Formula & Case & Method & Remark & Result \\
\hline
Cu_3/Si(100)-(2×1) with each dimer capped by one NH2 and one H, all NH2 groups lying along one side of the row & most favorable adsorption geometry found, cluster unreacted with the surface & rev-vdW-DF2 & the same calculation in r2SCAN+rVV10 missed its lab check; may include a change of the surface itself; an atom lies within the surface; rests on an intact structure that is metastable against reacting with the surface; the flat form may be barely stable, or a saddle & formation energy per atom relative to the bulk metal 1.10 eV; average energy per atom needed to remove all atoms of the cluster from the surface to vacuum as free atoms 2.49 eV \\
Ta_6 cluster on the bare TiN(111) surface with Ti as the outermost layer & most favorable adsorption geometry found, cluster unreacted with the surface & RPBE & the same calculation in r2SCAN+rVV10 missed its lab check; a larger cell may hold a lower, longer shape; the slab's magnetism may be an artefact & formation energy per atom relative to the bulk metal 0.81 eV; average energy per atom needed to remove all atoms of the cluster from the surface to vacuum as free atoms 6.66 eV; energy to split into supported clusters of 4 and 2 atoms 1.57 eV; energy to split into supported clusters of 3 and 3 atoms 1.63 eV \\